Computed values

formula & system & method & remark & thermodynamically stable charge state for E$_{F}$ at the Si$_{0.5}$Ge$_{0.5}$ valence band maximum [e] & stable charge state for the Fermi level at the Si$_{0.5}$Ge$_{0.5}$ conduction band minimum [e] \\
\hline
a Si vacancy near the interface of SiO2 on Si0.5Ge0.5(001) strained to Si & 4.9 Å into the Si0.5Ge0.5 from interface 1, at a site bonded to 2 Ge + 2 Si & TASK & one site in one model; shallow levels aren't counted; a nearby site is lower; a lower state of another sort isn't counted; a broken-symmetry spin state & 0.00 & -2 \\